{"compound": "Sn₂NiRhCa", "space_group": "I-4m2", "method": "HSE06", "atomic volume [Å3/atom]": 21.1}